DFT results

Within PBE, ordered Nb$_{0.5}$Ta$_{0.5}$Ge in Pmm2 is found to have a density of states within about 0.2 eV of the Fermi level of 0.375 states/eV per atom and a mean Fermi velocity of 6.308 10⁵ m/s.

Within PBEsol, N4 Nb2 Ta1 Ti1 in P3m1 (-1.5% equibiaxial strain in (0001)) is found to have a density of states within about 0.2 eV of the Fermi level of 0.239 states/eV per atom, an energy relative to the unstrained cell of 10.78 meV/atom and a mean in-plane stress, positive in tension of -11.69 GPa.

ordered W$_{0.6}$Mo$_{0.4}$ in C2/m was studied in TPSS, where its density of states within about 0.2 eV of the Fermi level equals 0.486 states/eV per atom.

Within PBE, Cu5 Pt3 in P-6m2 (remark: doubtful) is found to have a density of states within about 0.2 eV of the Fermi level of 0.401 states/eV per atom.

B2 MgAu was studied in r²SCAN+rVV10, where its density of states within about 0.2 eV of the Fermi level equals 0.256 states/eV per atom, its mean Fermi velocity equals 13.66 10⁵ m/s, its shear modulus (Hill average) equals 34.98 GPa, its Young's modulus (Hill average) equals 93.65 GPa, its elastic constant C11 equals 117.5 GPa and its elastic constant C12 equals 86.27 GPa.

Within LDA, Ga2 Ge2 Se5 in P-3m1 is found to have a density of states within about 0.2 eV of the Fermi level of 0.191 states/eV per atom.

Within PBE+SOC, a 2D sheet of Mo1 S4 Ta1 (ΔL/L$_{0}$ = +1% along the in-plane direction orthogonal to a shortest lattice vector, other dimensions clamped) is found to have a density of states within about 0.2 eV of the Fermi level of 0.443 states/eV per atom.

Within PBEsol, Co2PtNi2 in R3m (-1.2% biaxial strain in the (0001) plane) is found to have a density of states within about 0.2 eV of the Fermi level of 1.147 states/eV per atom, a spin polarisation near the Fermi level of -72.06 %, a largest spin moment on one atom of 1.743 μB and a mean in-plane stress, positive in tension of -6.921 GPa.

C2 Ta1 W1 in Pmm2 (-1% equibiaxial strain in (001)) was studied in RPBE, where its density of states within about 0.2 eV of the Fermi level equals 0.605 states/eV per atom and its mean Fermi velocity equals 3.661 10⁵ m/s.

TaNb4C5 in Amm2 was studied in PBEsol, where its density of states within about 0.2 eV of the Fermi level equals 0.820 states/eV per atom.

Within PBE+D3(BJ), TaWSSe3 in P3m1 (-3% uniaxial strain along [11-20]) is found to have a density of states within about 0.2 eV of the Fermi level of 0.447 states/eV per atom, an energy relative to the unstrained cell of 10.67 meV/atom and a uniaxial stress, positive in tension of -5.923 GPa.

Within r²SCAN+rVV10, Mo3 Nb2 W2 in R3m (at 20 GPa) is found to have a density of states within about 0.2 eV of the Fermi level of 0.710 states/eV per atom.

Hf2 Pb1 Zr3 in P-6m2 (constrained to the Hf$_{2}$Zr$_{3}$Ga lattice) was studied in PBE, where its density of states within about 0.2 eV of the Fermi level equals 0.713 states/eV per atom.

CuInTe2 in C2/m (+1% biaxial strain in the (100) plane) was studied in PBE, where its density of states within about 0.2 eV of the Fermi level equals 0.659 states/eV per atom, its mean Fermi velocity equals 5.652 10⁵ m/s, its energy relative to the unstrained cell equals 0.952 meV/atom and its mean in-plane stress, positive in tension equals 0.740 GPa.

Within PBEsol, O6 Ru1 Sn1 Sr2 in I4/m is found to have a density of states within about 0.2 eV of the Fermi level of 0.447 states/eV per atom, a spin polarisation near the Fermi level of -99.09 % and a largest spin moment on one atom of 1.358 μB.

In experiments on unstrained TiFeO3 (R-3), the ordered moment is 4 μB (for Fe, approximate, neutron diffraction). Within vdW-DF-C09, ilmenite TiFeO3 in R-3 (+3% biaxial strain in the (0001) plane) is found to have a density of states within about 0.2 eV of the Fermi level of 0.442 states/eV per atom, a spin polarisation near the Fermi level of -100 % and a largest spin moment on one atom of 3.623 μB.